r2SCAN+rVV10 gives tetragonal K₂YbCdAs₂ [P4̄m2, tetragonal] a second-order elastic constant C11 of 63.1 GPa, a second-order elastic constant C12 of 15.4 GPa, a second-order elastic constant C13 of 17.6 GPa, a second-order elastic constant C33 of 48.0 GPa, a second-order elastic constant C44 of 11.5 GPa and a second-order elastic constant C66 of 26.2 GPa.

r2SCAN meta-GGA gives monoclinic Sc₆As₅Te [C2/m, monoclinic] a mean Bader charge on scandium atoms of 1.66 e, a mean Bader charge on arsenic atoms of -1.74 e and a mean Bader charge on tellurium atoms of -1.29 e.

r2SCAN+rVV10 gives monoclinic C₁₂H₈Cl₂N₄Ni [P2₁/c, monoclinic] a shear modulus of 5.4 GPa, a Young's modulus of elasticity of 14.2 GPa, a Poisson's coefficient ν of 0.32, a density of 1.77 g/cm3, a bulk modulus under hydrostatic loading of 10.9 GPa and a universal elastic anisotropy (A_U) of 3.3.

r2SCAN meta-GGA predicts that monoclinic Ti₄NbN [C2/c, monoclinic] has a ΔH_f of -0.7 eV atom⁻¹.

r2SCAN+rVV10 gives RbBeP [Pnma] a mean Bader charge on rubidium atoms of 0.77 e, a mean Bader charge on beryllium atoms of 1.60 e and a mean Bader charge on phosphorus atoms of -2.36 e.

r2SCAN+rVV10 gives Tl2AcPuS4 [P2/m] a CBM effective mass of 3.90 mₑ.

r2SCAN meta-GGA predicts that rhombohedral Tl₄CaCdO₈ [R3m, rhombohedral] has a per-atom electron population of the occupied Tl(6s) states of 0.8, a DOS-weighted average of E − E_F over occupied Tl 6s states of -5.00 eV, a per-atom electron population of the occupied Tl(6p) states of 0.7, a DOS-weighted average of E − E_F over occupied Tl 6p states of -2.66 eV, a per-atom electron population of the occupied Cd(4d) states of 9.9 and a DOS-weighted average of E − E_F over occupied Cd 4d states of -6.07 eV.

r2SCAN meta-GGA gives tetragonal Hf₃Au₅ [P4/mmm, tetragonal] an average atomic basin volume of hafnium from Bader analysis of 13.5 Å³ and an average atomic basin volume of gold from Bader analysis of 21.7 Å³.

r2SCAN meta-GGA gives orthorhombic Ba₂Pb [Pnma, orthorhombic] a pressure coefficient of the band gap dE_g/dP of -8.7 meV/GPa, a calculated bandgap volume deformation potential α_V of 0.17 eV, a calculated direct-gap volume deformation potential a_V of 0.17 eV and a bulk modulus under hydrostatic loading of 19.7 GPa.

r2SCAN+U predicts that rhombohedral MgTi₂VO₆ [R3, rhombohedral] has a largest local spin moment inside an integration sphere of 2.02 Bohr magnetons.

r2SCAN+rVV10 predicts that orthorhombic RbLaCl₄ [Pnma, orthorhombic] has an electric field gradient V_zz at Rb of -2.69 ×10²¹ V/m², a rubidium electric field gradient (EFG) asymmetry parameter of 0.80, a Rb quadrupolar coupling constant C_Q (absolute value) of 8.70 MHz, a highest pure quadrupole resonance frequency of rubidium of 4.79 MHz, an electric field gradient V_zz at La of -3.03 ×10²¹ V/m² and a lanthanum electric field gradient (EFG) asymmetry parameter of 0.83.

r2SCAN+U shifted to the HSE06 gap predicts that monoclinic Mn₃O₄ [C2/m, monoclinic] has a zero-frequency electronic refractive index of 2.24, a high-frequency dielectric constant of 5.02, a real part of the complex refractive index at 589 nm of 2.42, a long-wavelength birefringence of 0.081, a birefringence at 589 nm of 0.083 and a direct absorption onset at α = 1 μm⁻¹ of 2.56 eV. When Mn3O4 (I41/amd) is measured, the refractive index is 2.46. When Mn3O4 (hausmannite, I41/amd) is measured, the size of the birefringence is 0.31 (at 589 nm, uniaxial negative).

r2SCAN meta-GGA predicts that tetragonal SrCa₂Pd₂ [P4/mbm, tetragonal] has a per-atom electron population of the occupied Pd(4d) states of 9.7 and a DOS-weighted average of E − E_F over occupied Pd 4d states of -2.65 eV.

r2SCAN+rVV10 gives triclinic C₁₆H₂₀O [P1̄, triclinic] a m*_DOS (electrons) of 13 mₑ, an effective density of states at the conduction band edge at 300 K of 1.2e+21 cm^-3, a ΔE to next CB of 0.09 eV, a m_h* of 13 mₑ, a hole DOS mass m_dh of 9.1 mₑ and an effective valence band density of states (300 K) of 6.8e+20 cm^-3.

r2SCAN+rVV10 shifted to the HSE06 gap predicts that monoclinic (NH₄)₂PaF₇ [P2₁/c, monoclinic] has a direct absorption onset at α = 1 μm⁻¹ of 6.40 eV, a calculated optical absorption onset relative to E_g of 0.09 eV, a direct absorption onset at α = 10 μm⁻¹ of 6.64 eV, an α_dir(589 nm) of 0.00 per μm and a photovoltaic efficiency limit of a 0.5 μm film from direct optical transitions of 0.0 %.

r2SCAN+U gives monoclinic Ba₂CuZnFe₂F₁₄ [C2/c, monoclinic] a B_0 of 62 GPa.

r2SCAN meta-GGA predicts that monoclinic BaMoO₃(SeO₃) [P2₁/c, monoclinic] has a cell volume per atom of 15 Å^3/atom.

r2SCAN meta-GGA gives tetragonal Pt₄Cu₃Ga [P4/mmm, tetragonal] a ΔH_f of -0.3 eV atom⁻¹.

r2SCAN+rVV10 gives Rb8Bi2Se [Immm] a per-atom electron population of the occupied Rb(4p) states of 6.0, a band center ε_4p − E_VBM of occupied Rb states of -12.45 eV, a per-atom electron population of the occupied Bi(6s) states of 1.8, a band center ε_6s − E_VBM of occupied Bi states of -8.94 eV, a per-atom electron population of the occupied Bi(6p) states of 4.7 and a band center ε_6p − E_VBM of occupied Bi states of -0.38 eV.

r2SCAN meta-GGA predicts that orthorhombic Y₂NiB₁₀ [Pbam, orthorhombic] (remark: metallic, and in good metals electrons carry most of the heat) has a B/G of 1.52, a longitudinal sound velocity of 8.95 km s⁻¹, a shear wave velocity of 5.30 km s⁻¹, an average sound velocity of 5.87 km s⁻¹, a Debye temperature θ_D of 818 K and a κ_L,min of 2.4 W/m·K.

r2SCAN+rVV10 gives Tl4CrSe4 [C2/m] a Cr atomic magnetic moment μ(Cr) of 2.89 Bohr magnetons.

r2SCAN meta-GGA predicts that tetragonal Sc₅HfAg₄ [P4/mmm, tetragonal] has an interband part of Im ε(ω) at a photon energy of 0.5 eV of 66, an interband part of Im ε(ω) at a photon energy of 0.75 eV of 52, an interband part of Im ε(ω) at a photon energy of 1 eV of 25, an interband part of Im ε(ω) at a photon energy of 1.25 eV of 16, an interband part of Im ε(ω) at a photon energy of 1.5 eV of 11 and an interband part of Im ε(ω) at a photon energy of 2 eV of 8.4.

r2SCAN meta-GGA gives tetragonal Ca₂ZnIn [P4/mmm, tetragonal] a spectral extent of optical hyperbolicity of 0.00 eV and an absorptive part ε_2 of the interband dielectric function averaged from 800 to 2500 nm of 22.

r2SCAN meta-GGA gives Na2AsS2 [C2/m] an unscreened plasma energy of the conduction electrons of 2.01 eV, a smallest principal value of unscreened ħω_p of 0.12 eV, a position of the lowest plasmon resonance of 2.31 eV, a spectral width of the transmission window above the plasmon of 0.35 eV, a solar absorptivity of the opaque material of 66 % and a visible light transmission (VLT) through a 10 nm film of 94 %.